Computed values

r2SCAN meta-GGA run on HfNiCuAl [F-43m] finished: L* = 70, redness (a*) = 3, colour coordinate b* = 6, metric chroma C*_ab = 7
r2SCAN+rVV10 run on Ca6YSe8 [Fm-3m, no. 225] finished: L* = 44, redness (a*) = -2, colour coordinate b* = -7, metric chroma C*_ab = 7
r2SCAN meta-GGA run on CaMg4Ge2 [P42/mnm] finished: L* = 82, redness (a*) = -4, colour coordinate b* = 2, metric chroma C*_ab = 4
r2SCAN meta-GGA run on TiTaCr [Imma, no. 74] finished: L* = 82, redness (a*) = 0.00, colour coordinate b* = 4, metric chroma C*_ab = 4
r2SCAN+rVV10 run on LaMgBi2 [P4/nmm, no. 129] finished: L* = 72, redness (a*) = -4, colour coordinate b* = -6, metric chroma C*_ab = 7
r2SCAN meta-GGA run on Sr2NiZn7 [P-4m2, no. 115] finished: L* = 85, redness (a*) = 3, colour coordinate b* = 3, metric chroma C*_ab = 4
r2SCAN meta-GGA run on Sr2Rh3Sb [P63/mmc] finished: L* = 79, redness (a*) = -7, colour coordinate b* = 7, metric chroma C*_ab = 9
r2SCAN+rVV10 run on La4SbAs2S [Imma, no. 74] finished: L* = 63, redness (a*) = 1, colour coordinate b* = -1, metric chroma C*_ab = 1
r2SCAN meta-GGA run on PdPt3In4 [R3] finished: L* = 81, redness (a*) = 0.00, colour coordinate b* = 4, metric chroma C*_ab = 4
r2SCAN meta-GGA run on TiNbVZn [P4mm, no. 99] finished: L* = 78, redness (a*) = 2, colour coordinate b* = -2, metric chroma C*_ab = 3
r2SCAN meta-GGA run on Sr2Pd2Ag [Immm] finished: L* = 72, redness (a*) = 0.00, colour coordinate b* = 1, metric chroma C*_ab = 1
r2SCAN meta-GGA run on Pd8Bi2Se [C2/m, no. 12] finished: L* = 80, redness (a*) = -1, colour coordinate b* = 4, metric chroma C*_ab = 4
r2SCAN meta-GGA run on Ca2NiSn6 [Amm2, no. 38] finished: L* = 81, redness (a*) = 0.00, colour coordinate b* = 4, metric chroma C*_ab = 4
r2SCAN meta-GGA run on CaCoRuB2 [I-4m2] finished: L* = 68, redness (a*) = -6, colour coordinate b* = 7, metric chroma C*_ab = 9
r2SCAN meta-GGA run on Y3Ir2Ga7 [Cmmm] finished: L* = 81, redness (a*) = -2, colour coordinate b* = 9, metric chroma C*_ab = 9
r2SCAN meta-GGA run on Sc3Mn3Al7Si5 [P6_3/mmc, no. 194] finished: L* = 78, redness (a*) = 1, colour coordinate b* = 1, metric chroma C*_ab = 1
r2SCAN meta-GGA run on Ti2PdC [R3m] finished: L* = 72, redness (a*) = 5, colour coordinate b* = 2, metric chroma C*_ab = 5
r2SCAN meta-GGA run on Sc4PdCu3 [P4/mmm, no. 123] finished: L* = 69, redness (a*) = 6, colour coordinate b* = 17, metric chroma C*_ab = 18
r2SCAN meta-GGA run on Sc6Pt5Ga [P2/m, no. 10] finished: L* = 72, redness (a*) = 6, colour coordinate b* = 22, metric chroma C*_ab = 23
r2SCAN meta-GGA run on Mg2Rh5PdB2 [P4/mbm, no. 127] finished: L* = 82, redness (a*) = -2, colour coordinate b* = 7, metric chroma C*_ab = 7
r2SCAN+U run on K2Cu2IrO6 [R-3m, no. 166] finished: L* = 66, redness (a*) = 1, colour coordinate b* = 0.00, metric chroma C*_ab = 1
r2SCAN meta-GGA run on Y4Pd3Au [Pmm2] finished: L* = 77, redness (a*) = -1, colour coordinate b* = 6, metric chroma C*_ab = 7
r2SCAN meta-GGA run on YRhGa6 [P4/mmm, no. 123] finished: L* = 81, redness (a*) = -1, colour coordinate b* = 2, metric chroma C*_ab = 3
r2SCAN meta-GGA run on Sc2AlB2 [Cmmm, no. 65] finished: L* = 73, redness (a*) = -1, colour coordinate b* = -1, metric chroma C*_ab = 2